[DFT-HSE06] α-Al2O3 in R-3c, interstitial W, charge +1, spin 1/2, about Ci symmetry, nucleus: Al with 6 O at 1.83 to 1.98 Å, 3.69 Å from the atom with the most spin, mean of 2 alike (remark: the isotropic part lacks core polarization): smallest-magnitude principal value of the ²⁷Al hyperfine tensor = 2.99 MHz, principal ²⁷Al hyperfine coupling of second-largest magnitude = 3.04 MHz, aluminum-27 A-tensor principal value with the largest magnitude = 4.68 MHz
[DFT-HSE06] wurtzite aluminum nitride, arsenic substituting for nitrogen (AsN), charge +3, spin 1/2, about C1 symmetry, nucleus: Al with 3 N at 1.83 to 1.84 Å and 1 As at 2.53 Å, 2.53 Å from the atom with the most spin (remark: the isotropic part lacks core polarization): smallest-magnitude principal value of the ²⁷Al hyperfine tensor = 11.0 MHz, principal ²⁷Al hyperfine coupling of second-largest magnitude = -11.8 MHz, aluminum-27 A-tensor principal value with the largest magnitude = -12.4 MHz